Computed values

non-crystalline In–Ga–Zn oxide with [In]:[Ga]:[Zn] = 2:1:1, O atom (of a hydroxyl; neighbours Ga at 1.89 Å (which has 4 O), Zn at 2.17 Å (5 O), In at 2.19 Å (5 O); H at 1.012 Å; 1.01 Å from the defect) at interstitial H (charge +1; as a hydroxyl; nearest metals Ga at 2.5 Å, In at 2.6 Å, In at 2.6 Å, Zn at 2.8 Å and In at 2.9 Å)
functional: LAK ΔSCF on r2SCAN geometries
remark: a learned potential made the glass; without the cell's charged background, about 0.2 eV higher per unit of positive charge
O 1s core-level shift (CLS) from the mean O binding energy in the pristine film: 1.67 eV

Al2O3/SiO2 on Si(001), O atom (bonded to 3 Al at 1.76 to 1.88 Å; 3.8 Å into the amorphous Al2O3 from the SiO2/Al2O3 interface nearest the channel's lower face) in a stack
functional: r2SCAN ΔSCF on HSE06 geometries
remark: atoms' shifts narrowly missed their lab check; one small model of the interface; includes this model's interface dipole
shift in oxygen 1s binding energy from the average for atoms inside the amorphous SiO2 layer atop the channel: -0.99 eV

hydrogen-terminated 4H-SiC(0001) with a single Si–H bond on every outermost Si atom, O atom (in H2O, which has no bond to the surface; bonded to 2 H; accepting an H bond from O) of reacted H2O2 (split into OH (with H from the slab, on Si) and H2O (with no bond to the surface)), adsorption density 1.02 nm⁻²
functional: HSE06 ΔSCF on r2SCAN+rVV10 geometries
remark: not checked against measurements; other products may be lower
shift in oxygen 1s binding energy from that of oxygen bonded to hydrogen and oxygen in H2O2 vapor: -1.63 eV

a-InGaZnO4 (low density, 4.75 g/cc), O atom (neighbours Ga at 1.85 Å (which has 4 O), Zn at 2.00 Å (4 O), In at 2.11 Å (5 O)), no defects, quench #1
functional: LAK ΔSCF on r2SCAN geometries
remark: not checked against measurements; a learned potential made the glass
O 1s core-level shift (CLS) from the mean O binding energy in the pristine film: -0.11 eV

a-Ga2O3, O atom (neighbours Ga at 1.86 Å (which has 4 O), Ga at 1.88 Å (4 O), Ga at 1.94 Å (6 O)), no defects, quench #2
functional: HSE06 ΔSCF on r2SCAN geometries
remark: not checked against measurements; a learned potential made the glass
O 1s core-level shift (CLS) from the mean O binding energy in the pristine film: 0.56 eV

model 3 of the SiO2/Si(001) interface, O atom (bonded to 2 Si at 1.61 to 1.68 Å with an angle of 134°; 3.3 Å from the defect's centre; 0.8 Å into the amorphous SiO2 from the interface) at a Si dangling bond (backed by three Si) (charge -1; 0.6 Å into the Si from the interface) in a stack
functional: HSE06 ΔSCF
remark: atoms' shifts narrowly missed their lab check; one small model of the interface
E_B − ⟨E_B⟩ for O 1s (average taken inside the amorphous SiO2 without the defect): -1.70 eV

monoclinic zirconia, Pd incorporated on the Zr sublattice, charge -2, atom: O with 1 Pd at 1.97 Å and 2 Zr at 2.00 to 2.15 Å, 2.0 Å from the defect
functional: HSE06 ΔSCF on r2SCAN geometries
remark: such values missed their lab check
O 1s binding energy shift with respect to the corresponding site in the pristine bulk: -0.43 eV
ΔE_B(O 1s) relative to the perfect-crystal O site average: -0.67 eV

orthorhombic Hf0.5Zr0.5O2(100)/amorphous SiO2 stack, O atom (bonded to 2 Zr at 2.05 to 2.18 Å and 1 Hf at 2.06 Å; 2.5 Å from the defect's centre; 2.9 Å into the orthorhombic Hf0.5Zr0.5O2 from the interface) at an O vacancy (charge -2; 1.8 Å into the orthorhombic Hf0.5Zr0.5O2 from the interface) in a stack
functional: r2SCAN ΔSCF on HSE06 geometries
remark: atoms' shifts narrowly missed their lab check; one small model of the interface; the alloy is an ordered stand-in
core-level O 1s binding-energy shift (relative to the mean line inside the orthorhombic Hf0.5Zr0.5O2 without the defect): -0.68 eV